Q: What does HISS give for the V_Ge–C_Si complex in zinc-blende GeSi (ordered alloy, total magnetic moment 0 μB for q = 0 and 1 μB for q = -1) (remark: the same atoms are lower as another defect; the spin is unsure; may be a broken-symmetry spin state; the carrier changes its orbital on the way; such barriers missed their lab check, and real ones can be far lower)?
A: The Marcus activation energy for hole capture by the defect in charge state -1 is 0.17 eV.